AgAlTe2 (I-42d), Ga substituting for Al, 1 in 8 | PET-OMat-S (machine-learned potential) | substitution energy: 0.31 eV
Ni6InSn (P-6m2, No. 187), Pd substitutional on Ni (site 2 of 2), 1 out of 18 | LDA (remark: doubtful: it includes the strain energy of another functional's geometry) | substitution energy: -0.14 eV
Ba2Al (I4/mmm, No. 139), Zn substitutional on Al, 1 out of 9 | r2SCAN (remark: doubtful) | substitution energy: -0.23 eV
Sr2Pt3AgAl4 (P-4m2, No. 115), La substitutional on Sr, 1 out of 8 | HSE06 | substitution energy: -0.81 eV
MnFeSi4 (P4/mmm, No. 123), Pb substitutional on Si (next to 4 Mn and 1 Si), 1 out of 36 | r2SCAN | substitution energy: 2.84 eV
TaNbAl2 (P4/mmm), W substituting for Ta, 1 in 8 | PBEsol | substitution energy: 0.65 eV
Al8C3N4 (R-3m, No. 166), Se substitutional on C (4-fold site), 1 out of 12 | optB86b-vdW (remark: doubtful: it includes the strain energy of another functional's geometry) | substitution energy: 1.26 eV
HfIrCu4 (F-43m, No. 216), Co substitutional on Ir, 1 out of 4 | MACE-MPA-0 (machine-learned potential) | substitution energy: 1.27 eV
Ag5Cu4 (C2/m), Mg substituting for Ag (site 2 of 3), 1 in 20 | PET-OMat-S (machine-learned potential) | substitution energy: -0.66 eV
HfMoAs (P31m), Sn substituting for As (9-fold site), 1 in 9 | r2SCAN+SOC (remark: doubtful: it includes the strain energy of another functional's geometry) | substitution energy: 1.97 eV
NbMoSn4 (I4/mcm, No. 140), Pb substitutional on Sn, 1 out of 16 | optB88-vdW (remark: doubtful: it includes the strain energy of another functional's geometry) | substitution energy: 0.57 eV
phi-AgIn2, Pt substitutional on Ag, 1 out of 8 | r2SCAN | substitution energy: -1.34 eV
Cu2SnTe3 (Cm, No. 8), I substitutional on Te (next to 3 Cu and 1 Sn), 1 out of 15 | HSE06 | substitution energy: 0.42 eV
Ag2CuAlSe4 (I-4, No. 82), In substitutional on Cu, 1 out of 4 | LDA (remark: doubtful: it includes the strain energy of another functional's geometry) | substitution energy: -1.39 eV
In2GaP2As (P-3m1, No. 164), Se substitutional on As, 1 out of 4 | PBEsol+D3(BJ) (remark: doubtful: it includes the strain energy of another functional's geometry) | substitution energy: -1.03 eV
WMo2VTe8 (P-6m2, No. 187), Nb substitutional on W, 1 out of 4 | MACE-MPA-0 (machine-learned potential) (remark: doubtful: it includes the strain energy of another functional's geometry) | substitution energy: -0.94 eV
perovskite YGaO3, Se substitutional on O (4-fold site), 1 out of 24 | BEEF-vdW (remark: doubtful: it includes the strain energy of another functional's geometry) | substitution energy: 5.69 eV
ordered Mg0.75Cd0.25Se (P-43m, No. 215), Sb substitutional on Se, 1 out of 16 | optB88-vdW (remark: doubtful: it includes the strain energy of another functional's geometry) | substitution energy: 3.20 eV
Ni5SnGe (P4/mmm), Si substituting for Ge, 1 in 4 | PET-MAD-S 1.6 (machine-learned potential) | substitution energy: -0.74 eV
Mn2FeCoN4 (I-4), Cd substituting for Co, 1 in 4 | r2SCAN-L (remark: doubtful: it includes the strain energy of another functional's geometry) | substitution energy: 2.02 eV
LaPt3Al2 (P6/mmm, No. 191), Pb substitutional on Al, 1 out of 12 | HSE06 | substitution energy: 2.58 eV
FeGa3 (P42/mnm, No. 136), Hf substitutional on Ga (2-fold site), 1 out of 24 | LDA (remark: doubtful: it includes the strain energy of another functional's geometry) | substitution energy: 0.75 eV
double perovskite MgLa2GeO6, Ir substitutional on Mg, 1 out of 4 | MACE-MPA-0 (machine-learned potential) | substitution energy: 6.41 eV
Ti4Co3 (R-3, No. 148), Nb substitutional on Ti (next to 7 Co and 7 Ti), 1 out of 16 | BEEF-vdW (remark: doubtful: it includes the strain energy of another functional's geometry) | substitution energy: 0.56 eV